DFT results

| crystal | symmetry | system | theory | remark | mean electron mass [electron masses] |
|---|---|---|---|---|---|
| CdAl2Te4 | Fd-3m | - | PBE | - | 0.05 |
| Na2Be3S4 | P-6m2 | +1.2% (0001) biaxial strain | PBEsol | - | 0.57 |
| ZrPtS4 | C2/m | +0.8% uniaxial strain along [001] | SCAN | - | 0.41 |
| MgGe2ZnO4 | P3m1 | - | PBEsol | - | 0.53 |
| Ca2ZnN2 | I4/mmm | +0.8% (001) biaxial strain | GLLB-SC | doubtful | 1.42 |
| In2Ga2Al3Sb7 | I-4m2 | - | PBE | doubtful: the gap is so narrow that the bands may be inverted | 0.02 |
| Au5HI4 | I4/mmm | - | r2SCAN+D3(BJ) | - | 0.27 |
| Bi2SeTe2 | - | freestanding sheet | PBE | - | 0.10 |